## RuCoNbSi2 (I-4m2, No. 119)
r²SCAN+rVV10 results
DOS near EF (about ±0.2 eV): 0.531 states/eV per atom